First-principles data

Ni<sub>3</sub>Sn<sub>4</sub> (space group C2/m), uniaxial [100] strain of -2.4% by PBEsol => strain-induced change in total energy 5.106 meV/atom, σ (uniaxial, tension positive) -3.820 GPa
PdNi<sub>3</sub>Au<sub>3</sub>In<sub>3</sub> (space group P3m1), -0.8% (0001) biaxial strain by PET-OMat-S (machine-learned potential) => strain-induced change in total energy 1.378 meV/atom, average of the two in-plane principal stresses (tension taken as positive) -1.562 GPa
15R-ZnS (space group R3m), +4.5% biaxial strain in the (0001) plane, other dimensions held by Stillinger-Weber (force field) => strain-induced change in total energy 39.62 meV/atom, average of the two in-plane principal stresses (tension taken as positive) 7.133 GPa
Ti<sub>5</sub>Pb (space group Cmmm), +0.5% (001) biaxial strain by EAM (force field) (remark: doubtful: it relaxed to a cell whose proportions differ from the given one's by over 8%) => strain-induced change in total energy 0.226 meV/atom, average of the two in-plane principal stresses (tension taken as positive) 0.344 GPa
AgCu<sub>2</sub>BiF<sub>8</sub> (space group I-4), uniaxial [110] strain of -1.2% by r2SCAN => strain-induced change in total energy 0.699 meV/atom, σ (uniaxial, tension positive) -1.321 GPa
CoNiFeCu (space group Pmm2), +1.5% (001) biaxial strain by EAM (force field) => strain-induced change in total energy 3.536 meV/atom, average of the two in-plane principal stresses (tension taken as positive) 3.247 GPa
USiS (space group P4/nmm), +0.8% (001) biaxial strain by PET-OMat-S (machine-learned potential) => strain-induced change in total energy 2.174 meV/atom, average of the two in-plane principal stresses (tension taken as positive) 2.252 GPa
TiNbN<sub>2</sub> (space group P4/mmm), +0.8% (001) biaxial strain by mBEEF (remark: doubtful) => strain-induced change in total energy 2.259 meV/atom
Mn<sub>8</sub>CoNi<sub>3</sub>Al<sub>4</sub> (space group P-43m), uniaxial [110] strain of +1.6% by SevenNet-0 (machine-learned potential) => strain-induced change in total energy 0.654 meV/atom, σ (uniaxial, tension positive) 1.338 GPa
Ti<sub>2</sub>Ta<sub>2</sub>Nb<sub>2</sub>C<sub>3</sub> (space group C2/m), +0.75% (001) biaxial strain by SevenNet-0 (machine-learned potential) => strain-induced change in total energy 1.616 meV/atom, average of the two in-plane principal stresses (tension taken as positive) 2.451 GPa
K<sub>4</sub>Ta<sub>3</sub>NbO<sub>12</sub> (space group Im-3m), +2% (111) biaxial strain by MACE-MPA-0 (machine-learned potential) => strain-induced change in total energy 10.26 meV/atom, average of the two in-plane principal stresses (tension taken as positive) 6.157 GPa
monoclinic copper germanium sulfide, applied [001]–[010] shear of +2.25% by PBEsol => strain-induced change in total energy 1.075 meV/atom, shear stress 0.852 GPa
87R-silicon carbide (space group R3m), +2.4% (0001) biaxial strain by r2SCAN => strain-induced change in total energy 21.91 meV/atom, average of the two in-plane principal stresses (tension taken as positive) 13.49 GPa
Ge<sub>4</sub>SPoTe<sub>2</sub> (space group Fmm2), +2.4% (001) biaxial strain by PET-MAD-S 1.6 (machine-learned potential) => strain-induced change in total energy 7.153 meV/atom, average of the two in-plane principal stresses (tension taken as positive) 1.651 GPa
Al<sub>5</sub>As<sub>4</sub>Sb (space group I-4), uniaxial [001] strain of +2.25% by PET-MAD-S 1.6 (machine-learned potential) => strain-induced change in total energy 2.688 meV/atom, σ (uniaxial, tension positive) 1.593 GPa
Sr<sub>2</sub>Rh<sub>2</sub>GeSi (space group P4mm), biaxially strained by -3% in the (001) plane, cell otherwise fixed by r2SCAN (remark: doubtful) => strain-induced change in total energy 24.77 meV/atom
Cu4O3 (space group I41/amd), +1.5% uniaxial strain along [100], other dimensions held by PBEsol (remark: doubtful) => strain-induced change in total energy 1.375 meV/atom, σ (uniaxial, tension positive) 2.482 GPa
TaW<sub>7</sub> (space group P4/mmm), +2% (100) biaxial strain by PET-MAD-S 1.6 (machine-learned potential) => strain-induced change in total energy 15.85 meV/atom, average of the two in-plane principal stresses (tension taken as positive) 7.623 GPa
Cr<sub>3</sub>Au<sub>5</sub> (space group Cmmm), +1.5% (001) biaxial strain by PET-OMat-S (machine-learned potential) (remark: not the ground state) => strain-induced change in total energy 3.257 meV/atom, average of the two in-plane principal stresses (tension taken as positive) 1.950 GPa
Zr<sub>4</sub>N<sub>2</sub>O<sub>5</sub> (space group I4cm), +2% (110) biaxial strain by r2SCAN => strain-induced change in total energy 11.55 meV/atom, average of the two in-plane principal stresses (tension taken as positive) 7.538 GPa
In<sub>5</sub>Ga<sub>3</sub>Se<sub>7</sub>S (space group P3m1), biaxially strained by +2.4% in the (0001) plane, cell otherwise fixed by r2SCAN+D3(BJ) => strain-induced change in total energy 9.415 meV/atom, average of the two in-plane principal stresses (tension taken as positive) 2.274 GPa
IrPtAg2Al4 (space group P4mm), +1.5% uniaxial strain along [100] by MACE-MPA-0 (machine-learned potential) => strain-induced change in total energy 0.874 meV/atom, σ (uniaxial, tension positive) 1.144 GPa
TaTi<sub>3</sub>C<sub>2</sub>Ge<sub>2</sub> (space group Pmm2), +1.6% [001] uniaxial strain, lateral dimensions fixed by PBEsol => strain-induced change in total energy 2.951 meV/atom, σ (uniaxial, tension positive) 4.318 GPa
rutile MgF2 (space group P42/mnm), +2% biaxial strain in the (110) plane by CHGNet 0.3.0 (machine-learned potential) => strain-induced change in total energy 5.283 meV/atom, average of the two in-plane principal stresses (tension taken as positive) 3.602 GPa